Simulation summary

Cl substituting for Co at the coincidence interface of Si-terminated CoSi2(111) with N-terminated WC-type TaN(0001), solute in place of Co, 1.9 Å away from the interface plane, areal density one solute per 0.86 nm², 7:12 cell matching, rotation angle 10.9°, TaN in-plane strains of -2.2% and -2.2%
functional: DFT-r2SCAN
remark: not checked against measurements; an idealized interface, with no sites tried inside the TaN; a lower structure may exist; the clean interface may be only metastable
energy change on moving the solute from a substitutional site in bulk CoSi2 to the segregation site: -1.59 eV

Co substituting for Si at the asymmetric 61.9° grain boundary (1 -5 5)/(-7 -1 1) (Σ17) in fluorite CoSi2, minimum-energy configuration among those tested, 3.96 antisite atoms/nm²
functional: DFT-PBEsol
remark: not checked against measurements; may depend on the cell's size
per-antisite average segregation energy relative to a bulk CoSi2 substitutional site (negative values favour segregation): -1.74 eV

antimony substituted for silicon at the coincidence interface between silicon-terminated CoSi2(111) and beta-Si3N4(0001), solute in place of Si, 2.3 Å away from the interface plane, areal density one solute per 0.49 nm², 4:1 cell matching, rotation angle 0°, Si3N4 in-plane strains of -1.2% and -1.2%
functional: DFT-r2SCAN
remark: not checked against measurements; an idealized interface, with no sites tried inside the Si3N4
energy change on moving the solute from a substitutional site in bulk CoSi2 to the segregation site: 0.23 eV